Calculated properties

Compound  Symmetry  System  Method  Remark  r²SCAN co-adsorption energy of adjacent H<sub>2</sub> fragments [eV]
cubic Zn<sub>3</sub>Cu<sub>2</sub>Ni<sub>2</sub>Ge  Pn-3m  (110) face  r2SCAN  on the NiCuZn2 side of (110), next to Cu and Ni  -0.77
trigonal AuY<sub>6</sub>Te<sub>5</sub>  P-3m1  (01-14) face  r2SCAN  on (01−14), next to Au and Y  -0.73
Er6IrI10 (010) surface  P-1, triclinic  -  r2SCAN  on (010), next to Er and Ir  0.03
orthorhombic Sn<sub>2</sub>Hf  Fddd  (311) face  r2SCAN  on (311), next to Hf and Sn  -0.13